DFT results

formula; system; method; remark; a_iso(⁶⁷Zn) [MHz]; ⁶⁷Zn anisotropic hyperfine constant b (A∥ = a + 2b) [MHz]
zincite (zinc(II) oxide); Ir_Zn defect, charge 0, spin 3/2, about C3v symmetry, nucleus: Zn with 4 O at 1.96 to 1.98 Å, 3.26 Å from the atom with the most spin, mean of 6 alike; r2SCAN on HSE06 geometries; the isotropic part lacks core polarization; -1.36; -0.23